A Sn-on-Sb substitution in InSbS3 [Pnma, orthorhombic] was studied in DD-RSH-CAM (remark: further charges may be stable), where its transition level (-1/+1) above Ev equals 0.92 eV and its transition level (-1/+1) below Ec equals 1.32 eV. Interstitial H in TeSeO4 [Cc, monoclinic] was studied in HSE06, where its transition level (-1/+1) above Ev equals 2.78 eV and its transition level (-1/+1) below Ec equals 1.41 eV. A C-on-N substitution complexed with a S-on-N substitution in wurtzite aluminium nitride was studied in HSE06 (remark: at or just beyond a band edge in HSE06), where its acceptor level (-1/0) above Ev equals 5.70 eV and its acceptor level (-1/0) below Ec equals -0.10 eV. Within r2SCAN with HSE06 band edges, an Al-on-Si substitution in zinc blende Ge0.5Si0.5 is found to have an acceptor level (-1/0) above Ev of 0.03 eV and an acceptor level (-1/0) below Ec of 1.07 eV. Within r2SCAN+rVV10 with HSE06 band edges, interstitial Co in alpha-GeTe [R3m] is found to have a transition level (-1/+1) above Ev of 0.33 eV and a transition level (-1/+1) below Ec of 0.39 eV. Within HSE06, interstitial H in arsenic dioxide (AsO2) [Pnma, orthorhombic] is found to have a transition level (-1/+1) above Ev of 3.07 eV and a transition level (-1/+1) below Ec of 2.46 eV. A native O interstitial in RbDyO2 [R-3m, rhombohedral] was studied in HSE06 (remark: 4f levels left out), where its donor level (0/+1) above Ev equals 0.67 eV, its donor level (0/+1) below Ec equals 4.41 eV, its transition level (-2/0) above Ev equals 3.26 eV and its transition level (-2/0) below Ec equals 1.82 eV. Within r2SCAN+rVV10 with HSE06 band edges, interstitial Se in rock-salt BaSe [Fm-3m] is found to have a double donor level (+1/+2) above Ev of 0.39 eV, a double donor level (+1/+2) below Ec of 2.42 eV, a donor level (0/+1) above Ev of 0.42 eV, a donor level (0/+1) below Ec of 2.38 eV, a transition level (-2/0) above Ev of 2.56 eV and a transition level (-2/0) below Ec of 0.25 eV.